Calculated properties

formula & symmetry & system & theory & isotropic ¹⁷O hyperfine coupling a [MHz] & axial ¹⁷O hyperfine coupling b (A∥ = a + 2b) [MHz] & quadrupole coupling eQVzz/h of ¹⁷O [MHz] & field-gradient asymmetry η & net spin on the atom (in its Voronoi cell) [electrons] & net p spin on the atom (in its PAW sphere) [electrons] \\
\hline
monoclinic HfO2 & P21/c & Ca on Hf's site next to W on Hf's site, charge -2, spin 1, about C1 symmetry, nucleus: O with 1 W at 1.97 Å, 1 Hf at 2.00 Å and 1 Ca at 2.34 Å, 1.97 Å from the atom with the most spin & HSE06 hybrid DFT & 0.80 & -2.90 & -2.87 & 0.58 & 0.069 & 0.018 \\